Computed values

Crystal; Symmetry; System; Functional; Remark; Frequency below which phonons carry 50% of the heat [THz]; Phonon mean free path ℓ at which the normalised accumulated κ is 50% [nm]
ZnInGaO4 (indium gallium zinc oxide); R3m; Sn_{In} defect, ordered cell, defect charge +1, defect density 1e20 cm⁻³, relaxation time approximation at 300 K, scattering by free carriers not included; PBEsol (partly with r²SCAN force constants) + T-matrix and Boltzmann transport; "the same calculation in r2SCAN missed its lab check on dopants that give free carriers; the defect's scattering is probably a little low; the real, disordered material conducts heat much less well"; 1.7; 170
w-aluminum nitride; -; O_{N} defect, charge state -1, off-center O, free-carrier scattering neglected, defect concentration 1×10²⁰ cm⁻³, 300 K, RTA; r²SCAN + T-matrix and Boltzmann transport; "this method missed its lab check on dopants that give free carriers; the defect's scattering is probably a little low"; 6.0; 74
C (carbon); Fd-3m; Fe_{C} defect, neutral defects, 1 × 10²⁰ cm⁻³, 300 K, RTA; HSE06 (partly with r²SCAN force constants) + T-matrix and Boltzmann transport; "the same calculation in r2SCAN missed its lab check; from a small supercell, whose images affect the defect strongly"; 5.5; 1200
wurtzite gallium nitride; -; Sn_{Ga} defect, defect charge +1, conc. 1E20 cm-3, temp. 300 K, relaxation-time approx., w/o free-carrier scattering; HSE06 (partly with r²SCAN force constants) + T-matrix and Boltzmann transport; "the same calculation in r2SCAN missed its lab check on dopants that give free carriers; the defect's scattering is probably a little low"; 2.5; 650
cubic gallium antimonide; -; Si_{Ga} defect, defect charge +1, conc. 1E20 cm-3, temp. 300 K, relaxation-time approx., w/o free-carrier scattering; HSE06 (partly with r²SCAN force constants) + T-matrix and Boltzmann transport; "the same calculation in r2SCAN missed its lab check on dopants that give free carriers; the defect's scattering is probably a little low"; 1.2; 680
diamond cubic silicon; -; H_{i} defect, defect charge +1, conc. 1E20 cm-3, temp. 300 K, relaxation-time approx., w/o free-carrier scattering; r²SCAN + T-matrix and Boltzmann transport; "this method missed its lab check on dopants that give free carriers; rough, as an atom is too loosely held to be harmonic"; 2.1; 1000
4H-silicon carbide; -; Ir_{Si} defect, 4H polytype, Si(h) site, q = +1, no phonon-carrier scattering, defect concentration 1×10²⁰ cm⁻³, T = 300 K, RTA; r²SCAN + T-matrix and Boltzmann transport; "this method missed its lab check on dopants that give free carriers; the defect's scattering is probably a little low"; 6.2; 93
monoclinic gallium oxide; -; Se_{O} defect, O site (CN = 3, two octahedral Ga neighbors), charge state 0, defect density 1e20 cm^-3, 300 K, single-mode relaxation time approximation; HSE06 (partly with r²SCAN force constants) + T-matrix and Boltzmann transport; the same calculation in r2SCAN missed its lab check; 2.1; 82
zinc-blende aluminum arsenide; F-43m; Se_{As} defect, defect charge +1, conc. 1E20 cm-3, temp. 300 K, relaxation-time approx., w/o free-carrier scattering; HSE06 (partly with r²SCAN force constants) + T-matrix and Boltzmann transport; "the same calculation in r2SCAN missed its lab check on dopants that give free carriers; the defect's scattering is probably a little low; the change in the bonds probably reaches beyond the atoms calculated"; 2.4; 320
B3 aluminum antimonide; -; As_{Al} defect, neutral defects, 1 × 10²⁰ cm⁻³, 300 K, RTA; r²SCAN + T-matrix and Boltzmann transport; this method missed its lab check; 1.9; 140
beta-silicon nitride; -; Ta_{Si} defect, defect charge +1, conc. 1E20 cm-3, temp. 300 K, relaxation-time approx., w/o free-carrier scattering; r²SCAN + T-matrix and Boltzmann transport; "this method missed its lab check on dopants that give free carriers; the defect's scattering is probably a little low; this method makes the pure crystal's conductivity far too high"; 5.9; 38
α-Al2O3; R-3c; K on Al's site, charge -2, K relaxed off the site, no free-carrier scattering, 1e20 defects/cm³, 300 K, relaxation-time approximation; r²SCAN + T-matrix and Boltzmann transport; "this method missed its lab check on dopants that give free carriers; the defect's scattering is probably a little low"; 3.9; 57
rock-salt magnesium oxide; -; H_{O} defect, defect charge +1, conc. 1E20 cm-3, temp. 300 K, relaxation-time approx., w/o free-carrier scattering; PBEsol (partly with r²SCAN force constants) + T-matrix and Boltzmann transport; "the same calculation in r2SCAN missed its lab check on dopants that give free carriers; the defect's scattering is probably a little low"; 6.1; 36
bixbyite In2O3; Ia-3; C on In's site, C2-symmetric In site, charge +1, C relaxed off the site, like an interstitial beside a vacancy, no free-carrier scattering, 1e20 defects/cm³, 300 K, relaxation-time approximation; HSE06 (partly with r²SCAN force constants) + T-matrix and Boltzmann transport; "the same calculation in r2SCAN missed its lab check on dopants that give free carriers; the defect's scattering is probably a little low; rough, as an atom is too loosely held to be harmonic"; 1.2; 170
ZB indium phosphide; -; Ca_{In} defect, defect charge -1, conc. 1E20 cm-3, temp. 300 K, relaxation-time approx., w/o free-carrier scattering; HSE06 (partly with r²SCAN force constants) + T-matrix and Boltzmann transport; "the same calculation in r2SCAN missed its lab check on dopants that give free carriers; the defect's scattering is probably a little low"; 1.2; 280
zinc-blende indium arsenide; F-43m; Ga_{In} defect, neutral defects, 1 × 10²⁰ cm⁻³, 300 K, RTA; HSE06 (partly with r²SCAN force constants) + T-matrix and Boltzmann transport; the same calculation in r2SCAN missed its lab check; 1.1; 450
tetragonal rutile tin dioxide; -; Ge_{Sn} defect, neutral defects, 1 × 10²⁰ cm⁻³, 300 K, RTA; PBEsol (partly with r²SCAN force constants) + T-matrix and Boltzmann transport; the same calculation in r2SCAN missed its lab check; 2.8; 66
cubic boron phosphide; -; F_{P} defect, neutral charge state, relaxed off-site F, defect density 1e20 cm^-3, relaxation time approximation at 300 K; HSE06 (partly with r²SCAN force constants) + T-matrix and Boltzmann transport; "the same calculation in r2SCAN missed its lab check; from a small supercell, whose images affect the defect strongly"; 2.7; 780
diamond-cubic germanium; Fd-3m; Se_{Ge} defect, q = +1, 1 unpaired spin, defect density 1e20 cm⁻³, RTA at 300 K without phonon-carrier scattering; r²SCAN + T-matrix and Boltzmann transport; "this method missed its lab check on dopants that give free carriers; leaves out scattering by the defect's spin or reorientation; sensitive to a small gap between the defect's levels"; 1.1; 520
zinc-blende GaAs; F-43m; interstitial Al, charge +1, no free-carrier scattering, 1e20 defects/cm³, 300 K, relaxation-time approximation; PBEsol (partly with r²SCAN force constants) + T-matrix and Boltzmann transport; "the same calculation in r2SCAN missed its lab check on dopants that give free carriers; the defect's scattering is probably a little low"; 1.2; 310
cubic boron arsenide; F-43m; Ge_{As} defect, defect charge -1, conc. 1E20 cm-3, temp. 300 K, relaxation-time approx., w/o free-carrier scattering; PBEsol (partly with r²SCAN force constants) + T-matrix and Boltzmann transport; "the same calculation in r2SCAN missed its lab check on dopants that give free carriers; the change in the bonds probably reaches beyond the atoms calculated"; 5.1; 540
zinc-blende GeSi; -; Mg_{Ge} defect, ordered cell, defect charge -2, defect density 1e20 cm⁻³, relaxation time approximation at 300 K, scattering by free carriers not included; r²SCAN + T-matrix and Boltzmann transport; "this method missed its lab check on dopants that give free carriers; the change in the bonds probably reaches beyond the atoms calculated; the real, disordered material conducts heat much less well"; 1.6; 600